{"compound": "Ru(hcp)(0001) / TiN(NaCl-type)(111), 3 atomic planes, N-terminated / Ru(hcp)(0001)", "system": "stacking sequence from the bottom, 9:7:9 surface-cell match, coherency strain at most 1.6%, relative azimuthal rotation of close-packed rows between neighbours 19° then 19°", "method": "GGA-PBEsol", "remark": "the same calculation in r2SCAN missed its lab check; an idealized interface", "adhesion strength as work of adhesion, TiN to overlying Ru [J m-2]": 2.94}
{"compound": "the hcp Ru(0001) / Ti-terminated Mn5Si3-type Ti5Si3(10-10) junction", "system": "listed from the bottom up, matched at 17:3 surface cells, strained by up to 2.5%, each crystal's close-packed rows turned from the last one's by 13°", "method": "RPBE", "remark": "the same calculation in r2SCAN missed its lab check; an idealized interface", "work of adhesion between the lower Ru and the upper Ti5Si3 [J m-2]": 4.03}
{"compound": "bcc Mo(110) / 4 atomic planes of fcc Rh(111) / bcc Mo(110) junction", "system": "stacking sequence from the bottom, 5:6:5 surface-cell match, coherency strain at most 2.8%, relative azimuthal rotation of close-packed rows between neighbours 19° then 19°", "method": "RPBE", "remark": "the same calculation in r2SCAN missed its lab check; an idealized interface", "Dupré work of adhesion of the Rh/upper Mo interface [J m-2]": 4.07}
{"compound": "coincidence interface of Rh(111) with N-terminated wurtzite AlN(000-1)", "system": "near-coincidence 4:3 cell, rotated through 30°, AlN layer under -0.1% and -0.1% in-plane strain", "method": "GGA-PBEsol", "remark": "the same calculation in r2SCAN missed its lab check; an idealized interface", "work of adhesion per unit area [J m-2]": 3.62}
{"compound": "the hcp Ru(0001) / 4 atomic planes of rock-salt TaN(001) / hcp Ru(0001) junction", "system": "listed from the bottom up, matched at 15:10:15 surface cells, strained by up to 1.8%, each crystal's close-packed rows turned from the last one's by 4° then 4°", "method": "r²SCAN", "remark": "this method missed its lab check; an idealized interface", "adhesion strength as work of adhesion, TaN to overlying Ru [J m-2]": 3.80}
{"compound": "fcc Cu(111) / 3 atomic planes of hcp Ti(0001) / 7 atomic planes of N-terminated rock-salt TiN(111) / fcc Cu(111) junction", "system": "listed from the bottom up, matched at 13:9:9:13 surface cells, strained by up to 2.1%, each crystal's close-packed rows turned from the last one's by 14° then 0° then 14°, the two leads aligned", "method": "r²SCAN", "remark": "this method missed its lab check; an idealized interface", "work of adhesion (between the lower Cu and the Ti) [J/m²]": 3.29, "work of adhesion (between the Ti and the TiN) [J/m²]": 7.63, "adhesion strength as work of adhesion, TiN to overlying Cu [J m-2]": 1.85}
{"compound": "hcp Ru(0001) / 4 atomic planes of CsCl-type RuAl(110) / hcp Ru(0001) junction", "system": "lowest layer listed first, matched at 15:8:15 surface cells, strain within 2.6%, close-packed rows parallel", "method": "r²SCAN", "remark": "this method missed its lab check; an idealized interface; it has moments that may be an artifact", "adhesion strength as work of adhesion, RuAl to overlying Ru [J m-2]": 4.67}
{"compound": "the hcp Ru(0001) / fcc Rh(111) junction", "system": "listed from the bottom up, strained by up to 0.3%, close-packed rows parallel", "method": "GGA-PBEsol", "remark": "the same calculation in r2SCAN missed its lab check; an idealized interface", "adhesion work of Rh atop Ru [J m-2]": 5.50}
{"compound": "(110) bcc W/(001) B20 CoSi stack", "system": "written bottom/top, 8:3 surface unit cells matched, mismatch strain up to 1.9%, each crystal twisted by 10° from the previous one (close-packed rows)", "method": "GGA-PBEsol", "remark": "the same calculation in r2SCAN missed its lab check; an idealized interface", "work of adhesion between the lower W and the upper CoSi [J m-2]": 4.27}
{"compound": "Ir2Si-terminated MnP-type IrSi(101) / 7 atomic planes of Ta-terminated rock-salt TaN(111) / Ir2Si-terminated MnP-type IrSi(101) junction", "system": "bottom/middle/top, surface cell ratio 4:12:4, ε_max = 3.1%, in-plane rotation of close-packed rows between adjacent crystals 13° (lower interface), 13° (upper interface), leads co-oriented", "method": "GGA-PBEsol", "remark": "the same calculation in r2SCAN missed its lab check; an idealized interface; a layer is distorted or partly rebuilt; a lower structure may exist", "work of adhesion at the upper TaN/IrSi interface [J m-2]": 5.47}
{"compound": "bcc Mo(110) / Mo-terminated A15 Mo3Al(001) junction", "system": "stacking listed from the bottom, 14:4 coincidence supercell, up to 2.3% strain, close-packed rows aligned", "method": "RPBE", "remark": "the same calculation in r2SCAN missed its lab check; an idealized interface; a lower structure may exist", "work of adhesion between the lower Mo and the upper Mo3Al [J m-2]": 3.98}
{"compound": "bcc Mo(110) / 9 atomic planes of O-terminated monoclinic MoO2(010) / hcp Ru(0001) junction", "system": "stacking sequence from the bottom, 23:6:27 surface-cell match, coherency strain at most 4%, relative azimuthal rotation of close-packed rows between neighbours 5° then 24°", "method": "GGA-PBEsol", "remark": "the same calculation in r2SCAN missed its lab check; an idealized interface; a layer is distorted or partly rebuilt; a lower structure may exist", "W_ad of the Mo(bottom)/MoO2 interface [J m-2]": 2.76, "adhesion strength as work of adhesion, MoO2 to overlying Ru [J m-2]": 1.72}
{"compound": "fcc Ir(111) / D022 Al3Ti(112) junction", "system": "written bottom/top, 13:3 surface unit cells matched, mismatch strain up to 2.3%, each crystal twisted by 21° from the previous one (close-packed rows)", "method": "r²SCAN", "remark": "this method missed its lab check; an idealized interface; it has moments that may be an artifact", "work of adhesion between the lower Ir and the upper Al3Ti [J m-2]": 4.38}
{"compound": "hcp Ru(0001) – MnP-type NiSi(010) heterointerface", "system": "written bottom/top, 13:3 surface unit cells matched, mismatch strain up to 2.8%, each crystal twisted by 3° from the previous one (close-packed rows)", "method": "r²SCAN", "remark": "this method missed its lab check; an idealized interface; a lower structure may exist", "work of adhesion between the lower Ru and the upper NiSi [J m-2]": 4.29}
{"compound": "coincidence interface of B20 CoSi(001) with Ti-terminated TiN(111)", "system": "near-coincidence 6:15 cell, rotated through 0°, TiN layer under 1.5% and -2.4% in-plane strain", "method": "GGA-PBEsol", "remark": "the same calculation in r2SCAN missed its lab check; an idealized interface; the interface was relaxed in a higher electronic state; its electronic or magnetic state is unsure", "work of adhesion per unit area [J m-2]": 4.26}
{"compound": "bcc Mo(110) / C54 TiSi2(001) junction", "system": "stacking order from bottom to top, 11:4 coincidence of surface cells, maximum strain 2%, 12° twist between close-packed rows of successive crystals, axes chosen so that a < b < c", "method": "RPBE", "remark": "the same calculation in r2SCAN missed its lab check; an idealized interface", "work of adhesion between the lower Mo and the upper TiSi2 [J m-2]": 3.53}
{"compound": "fcc Au(111) / bcc W(110) junction", "system": "stacking listed from the bottom, 14:15 coincidence supercell, up to 1.3% strain, close-packed rows aligned", "method": "r²SCAN", "remark": "this method missed its lab check; an idealized interface", "adhesion work of W atop Au [J m-2]": 3.21}
{"compound": "hcp Ru(0001) / I4/mmm Pt2Si(112) junction", "system": "stacking listed from the bottom, 15:4 coincidence supercell, up to 1.9% strain, close-packed rows aligned", "method": "GGA-PBEsol", "remark": "the same calculation in r2SCAN missed its lab check; an idealized interface", "work of adhesion between the lower Ru and the upper Pt2Si [J m-2]": 3.68}
{"compound": "fcc Rh(111)–B20 CoSi(001) contact", "system": "written bottom/top, 15:5 surface unit cells matched, mismatch strain up to 1.6%, each crystal twisted by 3° from the previous one (close-packed rows)", "method": "RPBE", "remark": "the same calculation in r2SCAN missed its lab check; an idealized interface", "work of adhesion between the lower Rh and the upper CoSi [J m-2]": 2.99}
{"compound": "fcc Cu(111) / D513 Cu2Al3(11-20) junction", "system": "written bottom/top, 20:3 surface unit cells matched, mismatch strain up to 1.6%, each crystal twisted by 13° from the previous one (close-packed rows)", "method": "RPBE", "remark": "the same calculation in r2SCAN missed its lab check; an idealized interface", "work of adhesion between the lower Cu and the upper Cu2Al3 [J m-2]": 1.89}
{"compound": "the fcc Rh(111) / 4 atomic planes of rock-salt TiC(001) / fcc Rh(111) junction", "system": "listed from the bottom up, matched at 15:10:15 surface cells, strained by up to 1.4%, each crystal's close-packed rows turned from the last one's by 4° then 4°, the two leads twinned", "method": "r²SCAN", "remark": "this method missed its lab check; an idealized interface; it has moments that may be an artifact", "adhesion strength as work of adhesion, TiC to overlying Rh [J m-2]": 2.92}
{"compound": "fcc Cu(111) / L12 Al3Sc(111) junction", "system": "written bottom/top, 16:3 surface unit cells matched, mismatch strain up to 0.5%, each crystal twisted by 30° from the previous one (close-packed rows)", "method": "r²SCAN", "remark": "this method missed its lab check; an idealized interface", "work of adhesion between the lower Cu and the upper Al3Sc [J m-2]": 2.57}
{"compound": "coincidence interface of tetragonal MoSi2(110) with TiN(001)", "system": "near-coincidence 6:12 cell, rotated through 1.7°, TiN layer under 2.7% and -3.8% in-plane strain", "method": "r²SCAN+rVV10", "remark": "the same calculation in r2SCAN missed its lab check; an idealized interface; the partner is strained, as a thick film wouldn't be", "work of adhesion per unit area [J m-2]": 1.73}
{"compound": "the bcc Mo(110) / Al-terminated Cmmm Al2Ti(001) junction", "system": "listed from the bottom up, matched at 14:4 surface cells, strained by up to 2.4%, each crystal's close-packed rows turned from the last one's by 5°", "method": "RPBE", "remark": "the same calculation in r2SCAN missed its lab check; an idealized interface", "work of adhesion between the lower Mo and the upper Al2Ti [J m-2]": 3.26}